Crystal	Space group	System	Functional	Remark	Result
the reaction CHC* → C2* + H* on Ru(0001) precovered with 3.9 CN per nm²	-	1.02 nm² cell	rev-vdW-DF2	this method missed its lab check on clean surfaces' barriers	activation energy from the adsorbed reactant 1.42 eV; reverse activation energy relative to the separately adsorbed products 0.67 eV; difference in gas-referenced transition-state energy between the covered and clean surfaces (covered − clean) 0.67 eV
Mo(110), with half a layer of O in threefold hollows (2×1)	-	S atom (in C4H9S; bonded to C, and to 3 Mo of the surface) of reacted BuSH (split into C4H9S (on Mo) and H (on Mo)), coverage 0.89 per nm²	r2SCAN ΔSCF on r2SCAN+rVV10 geometries	its lab check passed, but had no case like this; other products may be lower	S 2p3/2 core-level binding energy relative to EF (calibrated against one experimental peak) 162.26 eV
titanium disilicide	Fddd	helium hopping between interstitial positions, with a the shortest axis and c the longest, in the fastest direction, along [001], under 1 bar of He, as if the solution stayed dilute and no compound formed	PBEsol + harmonic transition-state theory on rescaled r2SCAN geometries and vibrations	not checked against measurements	log10 permeability in atoms/(m·s) at 100 °C -38.9; log10 permeability in atoms/(m·s) at 400 °C -14.3; log10 permeability in atoms/(m·s) at 800 °C -2.9
diamond cubic Si	Fd-3m	vacancy of Si next to a vacancy of Si, charge +1, spin 1/2, about C2h symmetry, nucleus: Si with 4 Si at 2.35 to 2.37 Å, 5.91 Å from the atom with the most spin, mean of 4 alike	PBEsol on HSE06 geometries	the ground state is unsure; not the lowest state that a search found	integrated spin magnetization in the atom's Voronoi volume 0.010 electrons
amorphous In-Ga-Zn oxide (In:Ga:Zn = 3:2:1)	-	In atom (bonded to 5 O; 3.66 Å from the defect) at an O vacancy (charge 0; the missing O was bonded to 2 In, 1 Ga and 1 Zn; nearest metals Zn at 1.7 Å, Ga at 1.7 Å, In at 2.6 Å, In at 3.0 Å and In at 3.7 Å)	LAK on r2SCAN geometries	such values missed their lab check, which had only other elements; a learned potential made the glass	C_Q(¹¹⁵In) 135 MHz
amorphous In-Ga-Zn oxide (In:Ga:Zn = 1:3:2)	-	Ga atom (neighbours O at 1.83, 1.85 and 1.90 Å; nearest metal Ga at 3.10 Å; 1.89 Å from the defect) with the most spin in its sphere at an O vacancy (charge +1; the missing O was bonded to 3 Ga; nearest metals Ga at 1.9 Å, Ga at 1.9 Å, Ga at 2.1 Å, Ga at 3.5 Å and Ga at 3.6 Å)	LAK on r2SCAN geometries	a learned potential made the glass; this form is never the stable one in HSE06	atomic s spin population ρs in the PAW sphere 0.154 electrons; spin-up minus spin-down p occupancy of the atom's PAW sphere 0.122 electrons; spin-up minus spin-down d occupation in the atom's PAW sphere -0.002 electrons
WO2Cl/W(110) adsorption system	-	-	RPBE//rev-vdW-DF2	the same calculation in rev-vdW-DF2 missed its lab check on binding energies	harmonic Gibbs free energy of adsorption at 10 Pa and 200 °C -2.46 eV; harmonic Gibbs free energy of adsorption at 10 Pa and 300 °C -2.16 eV; harmonic Gibbs free energy of adsorption at 10 Pa and 400 °C -1.87 eV
α-AlF3(01-12) at its fivefold site	-	ligand transfer F* + SiHCl(CH3)2 → Cl* + SiHF(CH3)2, which hands Cl to a top Al atom (originally bonded to 5 F), 1.92 nm² cell	RPBE//r2SCAN+rVV10	not checked against measurements; the ligand ends on another atom	net reaction energy including product desorption, relative to the separated reactants 0.09 eV; energy change on desorption of the gaseous product -0.21 eV
antipolar orthorhombic (Pbca) Hf0.5Zr0.5O2 with Y on 12.5% of the cation sites, Ti on 6.25% of the cation sites and compensating vacancies on 3.12% of the O sites	-	stress-free, one quasi-random Hf13Zr13Y4Ti2O62 cell	r2SCAN meta-GGA	not checked against measurements	energy above the polar orthorhombic phase (Pca2_1) -7.8 meV per formula unit
surface reaction Ti(NH)F_ads → TiF_ads + NH_ads at the N/Ti-terminated (100) surface of TiN	-	-	r2SCAN+rVV10//rev-vdW-DF2	the same calculation in rev-vdW-DF2 missed its lab check	activation energy from the adsorbed reactant 2.92 eV
bare Rh(111)	-	surface Rh atom (bonded to 9 Rh, and to C of the adsorbate; 0.1 Å above the adsorbate-free surface's top heavy atom; one of 4 alike) beside intact adsorbed hexafluorobutadiene, coverage 1.01 per nm²	PBEsol ΔSCF on r2SCAN+rVV10 geometries	its lab check passed, but had no case like this	Rh 3d5/2 core-level binding energy relative to EF (calibrated against one experimental peak) 307.12 eV; Rh 3d5/2 binding energy shift relative to the substrate peak -0.09 eV
MoCl5 adsorbed on bare anatase TiO2(101)	-	coverage 0.86 per nm², intact	RPBE-D3//r2SCAN+rVV10	not checked against measurements	adsorption energy, negative when adsorption is favourable -1.76 eV
gaseous YMe3	-	name: trimethylyttrium	ωB97M-V//ωB97X-D3(BJ)	-	ΔE_relax (cation, neutral geometry → cation geometry) -0.75 eV; anion energy change on optimisation from the neutral molecule's geometry -0.10 eV
amorphous phase of In-Ga-Zn-O with 1:1:2 cation stoichiometry	-	O atom (bonded to 1 In, 1 Ga and 1 Zn; 3.30 Å from the defect) at interstitial H (charge +1; as a hydroxyl; nearest metals Zn at 2.3 Å, In at 2.5 Å, Zn at 2.6 Å, In at 2.7 Å and Zn at 3.2 Å)	HSE06 on r2SCAN geometries	such values missed their lab check; a learned potential made the glass	¹⁷O quadrupole coupling C_Q (eQV_zz/h) 4.70 MHz
Al3Sc	Pm-3m	free-standing 0.72 nm thick (110) film, 5 atomic layers, both faces Al-terminated, 300 K, current along [001]	RPBE on rescaled r2SCAN geometries	not checked against measurements	G_ball/W (ΔEF = -0.2 eV) 6.27 G₀/nm; G_ball/W (ΔEF = -0.1 eV) 7.13 G₀/nm; G_ball/W (ΔEF = +0.1 eV) 7.91 G₀/nm; G_ball/W (ΔEF = +0.2 eV) 8.03 G₀/nm
amorphous InGaZnO4 of low density (4.75 g/cm³)	-	In atom (bonded to 4 O; 3.24 Å from the defect) at interstitial H (charge +1; as a hydroxyl; nearest metals Zn at 2.5 Å, In at 2.6 Å, Zn at 2.6 Å, In at 2.8 Å and In at 3.0 Å)	LAK on r2SCAN geometries	such values missed their lab check, which had only other elements; a learned potential made the glass	C_Q(¹¹⁵In) 327 MHz
a-SiO2 slab with 4.1 surface OH per nm²	-	reaction O-H* + Hf(MeCp)2Me2 → O-Hf(MeCp)2Me* + CH4 (Hf(MeCp)2Me2 = dimethylbis(methylcyclopentadienyl)hafnium) at a full inhibitor layer of acetic acid (bound by AcOH + OH* → C2H3O2* + H2O; 3.4 per nm²), less one molecule per cell,, 1.45 nm² cell	r2SCAN+rVV10	not checked against measurements; one patch of a glass that a learned potential made; the slab has a lower form	ΔE, separated reactants → adsorbed products -2.34 eV
amorphous phase of In-Ga-Zn-O with 1:1:4 cation stoichiometry	-	Zn atom (neighbours O at 1.92, 1.99, 2.06 and 2.16 Å; nearest metal Ga at 2.88 Å; 2.24 Å from the defect) at an O vacancy (charge +2; the missing O was bonded to 1 Ga and 3 Zn; nearest metals Zn at 2.2 Å, Zn at 2.4 Å, Ga at 2.4 Å, Zn at 2.6 Å and Ga at 3.1 Å)	r2SCAN meta-GGA	not checked against measurements; a learned potential made the glass; without the cell's charged background, about 0.2 eV higher per unit of positive charge; with the core hole its sign may differ	initial-state Zn 1s core-level binding energy shift relative to the Zn average in the defect-free film 0.74 eV; initial-state Zn 1s core-level shift (CLS) from the same atom's binding energy in the pristine structure 0.46 eV
beta-silicon nitride	-	Va_N-C_Si associate, charge 0, Cs symmetry, atom: the defect's C, with 3 N as neighbours	PBEsol at r2SCAN's lattice	-	Einstein wavenumber ν̃_E in the stiffest direction with the remaining atoms held fixed 940 cm-1
gaseous CH3OCH	-	-	ωB97M-V//ωB97X-D3(BJ)	not checked against measurements	adiabatic ionization energy 8.25 eV
zinc oxide	-	point defect As_O, charge +1, spin 1, about C1 symmetry, nucleus: As with 4 Zn at 2.35 to 2.47 Å, part of the defect and with the most spin	HSE06 hybrid DFT	the isotropic part lacks core polarization; in a test radical the isotropic part was over 25% off the all-electron value	⁷⁵As isotropic hyperfine coupling constant a_iso -90.4 MHz; ⁷⁵As dipolar hyperfine coupling A_dip (A∥ = A_iso + 2A_dip) -111 MHz
amorphous In-Ga-Zn oxide (In:Ga:Zn = 1:2:1)	-	O atom (neighbours Ga at 1.81 Å (which has 4 O), Zn at 1.95 Å (4 O), In at 2.28 Å (4 O); 3.19 Å from the defect) at an O vacancy (charge 0; the missing O was bonded to 1 In and 2 Ga; nearest metals Ga at 1.4 Å, In at 1.7 Å, Ga at 2.9 Å, Zn at 3.3 Å and Ga at 3.4 Å)	r2SCAN meta-GGA	not checked against measurements; a learned potential made the glass; with the core hole its sign may differ	initial-state O 1s core-level binding energy shift relative to the O average in the defect-free film -0.77 eV; initial-state O 1s core-level shift (CLS) from the same atom's binding energy in the pristine structure -0.48 eV
gallium nitride	-	Mg_Ga-B_Ga associate, charge -1, C1 symmetry, local vibrational mode: the 2nd highest of 8	HSE06 at r2SCAN's lattice	may lie within the host's longitudinal optical band	harm. freq. 773 cm-1
aqueous [CrO3F]⁻	-	tetrahedral, singlet	B3LYP-D4/C-PCM with no outer waters	-	ZPVE 31.2 kJ/mol; CN(Cr) 4